DFT results

| Crystal | Space group | Functional | Remark | Hole mass (harmonic mean over directions) [m_e] |
|---|---|---|---|---|
| CsRbPdCl6 | F-43m | GGA-PBEsol | doubtful | 1.695 |